Simulation summary

| formula | space group | case | theory | result |
|---|---|---|---|---|
| chalcopyrite AgAlS2 | I-42d | - | PET-OMat-S (machine-learned potential) | ΔH_f -0.77 eV atom⁻¹ |
| Mn2FeAl3 intermetallic | P4/mmm | +1% biaxial strain parallel to (001) | SOGGA | net spin moment 0.00 μ_B/atom |
| Zr3TiSe | Pm-3m | - | SCAN | average DOS within approximately ±0.2 eV of the Fermi level 0.873 states/eV per atom |
| vanadium manganese gallium carbide (V3MnGa2C2) | P-6m2 | - | r2SCAN | net spin moment 0.35 μ_B/atom |
| Cu2CoAl2 intermetallic | I4/mmm | - | PET-OMat-S (machine-learned potential) | ΔH_f -0.02 eV atom⁻¹ |
| AgBa2CuF2Te2 | P-4m2 | - | rSCAN | direction-averaged hole mass m_h (harmonic mean) 0.584 m₀ |
| NaAgCrO4 | I-4 | - | PBEsol | volume 17.0 A^3/atom |
| mercury bismuth iodide (Hg3BiI3) | Pm | uniaxial [010] strain of -4.5%, laterally clamped | r2SCAN | avg. NN distance r_NN 2.834 angstrom; shortest Hg–neighbor distance in the first coordination shell 2.757 angstrom; maximum distance from Hg to its first-shell neighbors 3.219 angstrom |